Simulation summary

crystal & space group & theory & magnetic moment [μB per atom] \\
\hline
Ba4GdSbO8 & Cmmm & DFT (r2SCAN) & 0.50 \\
Fe2IrO6 & Pnnm & r2SCAN+U & 0.00 \\
Hf3CoC & Cmcm & DFT (r2SCAN) & 0.00 \\
K3NpSn2Se6 & C2/m & r2SCAN+rVV10 & 0.00 \\